Calculated properties

When interstitial Ni in alpha-Al2O3 (R-3c) (charge +2, spin 1, about S6 symmetry, nucleus: Ni with 6 O at 1.97 Å and 2 Al at 2.24 Å, part of the defect and with the most spin) is calculated with DD-PBE0 on HSE06 geometries (remark: not checked against measurements), the nickel-61 quadrupolar coupling constant CQ is -0.65 MHz.

When a substitutional nickel impurity at the silicon site in zinc-blende GeSi (#216) (an ordered alloy, charge +1, spin 1/2, about C3v symmetry, nucleus: Ni with 4 Ge at 2.31 to 2.35 Å, part of the defect and with the most spin) is calculated with HSE06 (remark: not checked against measurements; sensitive to the k-mesh; rough, as it's sensitive to the k-mesh), the nickel-61 quadrupolar coupling constant CQ is -18.8 MHz and the quadrupolar asymmetry parameter ηQ is 0.00.

When Ni on Hf's site in HfSiO4 (I41/amd) (charge -1, spin 3/2, about Cs symmetry, nucleus: Ni with 6 O at 1.99 to 2.13 Å, part of the defect and with the most spin) is calculated with PBEsol on HSE06 geometries (remark: not checked against measurements), the nickel-61 quadrupolar coupling constant CQ is -58.7 MHz.